Computed values

DD-RSH-CAM run on rhombohedral ZnInGaO4 in R3m, Ca_In center (remark: a lower state may be missing; the host's gap may be too wide; this method missed its lab check) finished: E(0/−) - E_VBM = 1.62 eV, E_CBM - E(0/−) = 2.85 eV
r2SCAN run on diamond cubic Si in Fd-3m, Ge on Si's site next to interstitial O, charge 0, C1 but nearly Cs symmetry, local vibrational mode: the 2nd highest of 2, mostly of atoms other than the defect's O finished: fraction of the mode's kinetic energy on a Si atom 1.61 Å from the defect's O atom (larger fraction of 2 such atoms) = 0.48, lesser of the fractional contributions to the mode kinetic energy from the 2 Si neighbours 1.61 Å away from the O of the defect = 0.47
rev-vdW-DF2 run on the reaction SiO* → O* + Si* on Ru(10-11) (remark: not checked against measurements) finished: ΔE_rxn (species adsorbed separately) = -0.62 eV
transition-state theory on r2SCAN+rVV10 run on methylated a-SiO2 (SiOCH model) with 2.8 Si-CH3 and 1.4 OH per nm², bis(ethylcyclopentadienyl)ruthenium adsorbed, 1.45 nm² periodic slab, gas held at 10 Pa (remark: not checked against measurements; one patch of a glass that a learned potential made; the slab may have a lower form) finished: log10 of the equilibrium fractional coverage by the intact molecule at 250 °C, ignoring reactions = -6.1
HSE06 run on monoclinic HfO2 in P21/c, interstitial H, in its lowest form at each charge (remark: not checked against measurements) finished: lowest principal value of the elastic dipole tensor for q = -1, EF = E_VBM (positive = expansive) = -2.3 eV, intermediate principal value of the elastic dipole tensor (positive = expansive) for charge state -1, Fermi level at the VBM = 2.9 eV, P1 in the -1 charge state for EF = Ev (elastic dipole principal values ordered P1 ≥ P2 ≥ P3, positive for dilatation of the crystal) = 8.9 eV
DD-r2SCAN run on β-Si3N4, Ir_i center, total spin moment of 1 μB in the -2 charge state and 0 μB in the -3 charge state, with a metastable structure in the -2 charge state (remark: one charge is never the lowest (negative U); such values missed their lab check) finished: Eem for electron capture at q = -2 (vertical, if radiative) = 1.10 eV, vertical optical ionization energy, electron to the conduction band, initial charge state -3 = 3.60 eV, vertical emission energy for radiative capture of a hole by the defect in charge state -3 = 3.35 eV, vertical hole photoionization energy of the defect in charge state -2 = 5.85 eV
r2SCAN + defect scattering theory run on cubic ScAl in Pm-3m, Sc_i center, one host Al atom pushed out of its lattice position (remark: not checked against measurements; may not be converged with the cell's size; less reliable, as a host atom has left its site; may depend on the cell's size; it's magnetic in only some functionals) finished: residual resistivity per atomic percent in the dilute limit = 35.6 μΩ cm per at.%
r2SCAN run on Cu segregant at the N-terminated Ir(111)/TiN(111) coincidence interface, 1.02 nm² of interface per solute atom, surface cell ratio 16:13, relative rotation 13.9°, residual TiN strain 0.8% / 0.8% (remark: this method missed its lab check; an idealized interface, with no sites tried inside the TiN) finished: effect of solute on work of separation, per solute atom, Rice-Wang (positive = cohesion-enhancing, negative = embrittling), TiN-side fracture surface carrying the solute = 0.54 eV, solute-induced change in the work of separation per unit area, with the solute left on the TiN fracture surface = 0.08 J/m²
r2SCAN run on Ag at the Σ3 (111)[1-10] symmetric tilt grain boundary in bcc Mo, substitutional at Mo site, 5.82 solute atoms/nm² finished: minimum Ag–Mo separation = 2.90 Å, QTAIM (Bader) atomic charge of the Ag solute = -0.58 e, expansion normal to the boundary relative to the clean boundary = 0.08 Å